{"compound": "fergusonite YNbO4", "space_group": "#15", "system": "point defect Ru_Nb, 1 in 4", "method": "HSE06", "remark": "doubtful: it includes the strain energy of another functional's geometry", "ΔE_sub [eV]": 7.84}
{"compound": "Bi4Sb2S2Te7", "space_group": "#1", "system": "point defect Ge_Bi (site 3 of 4), 1 in 8", "method": "vdW-DF-cx", "remark": "doubtful: it includes the strain energy of another functional's geometry", "ΔE_sub [eV]": 0.63}
{"compound": "MnPt3Cu", "space_group": "Cmcm", "method": "PBEsol", "remark": "not the ground state", "mean atomic volume [Å³/atom]": 13.8}
{"compound": "ordered CdS0.6Te0.4", "space_group": "#160", "method": "PBEsol", "formation energy per atom [eV/atom]": -0.49}
{"compound": "ordered InP0.75As0.25", "space_group": "#24", "system": "point defect v_In⁰ (next to 1 As and 3 P), 32-atom cell", "method": "r2SCAN", "mean outward relaxation of the nearest neighbours around the defect [Å]": -0.162, "displacement d_max of the most displaced host atom [Å]": 0.305}
{"compound": "HfTaTi2Se8", "space_group": "#8", "system": "2D form, 1 layer", "method": "LDA", "electronic DOS in a window of about ±0.2 eV centered on the Fermi energy [states/eV per atom]": 0.426}
{"compound": "Bi2Se2Te", "space_group": "#160", "system": "2D form, 3 layers", "method": "LDA", "remark": "doubtful", "CBM depth below vacuum [eV]": 4.59}
{"compound": "Sc3Cu7Zn2", "space_group": "#166", "system": "point defect Ag_Cu (7-fold site), 4.76% Ag", "method": "PBEsol", "electronic DOS in a window of about ±0.4 eV centered on the Fermi energy [states/eV per atom]": 0.675}
{"compound": "ZrNbSi2As2", "space_group": "#99", "system": "point defect W_Zr, 1 in 4", "method": "HSEsol", "electronic DOS in a window of about ±0.4 eV centered on the Fermi energy [states/eV per atom]": 0.213}
{"compound": "La2Cu4Ga3Sn", "space_group": "#21", "method": "N12", "electronic DOS in a window of about ±0.4 eV centered on the Fermi energy [states/eV per atom]": 0.571}
{"compound": "fergusonite LuNbO4", "system": "point defect Mn_Nb, 1 in 4", "method": "HSE06", "calculated widest DOS gap near the Fermi level EF [eV]": 3.377, "calculated highest occupied to lowest unoccupied eigenvalue gap [eV]": 3.377, "cell spin magnetic moment [Bohr magnetons]": 2, "largest on-site spin moment [Bohr magnetons]": 1.717}
{"compound": "Ba2AlTaO6", "space_group": "Fm-3m", "system": "W substituting for Ta, 1 in 4", "method": "PBEsol", "remark": "doubtful: differences from other cells or methods may come from unequal k-meshes, smearings or other settings", "largest on-site spin moment [Bohr magnetons]": 0.452}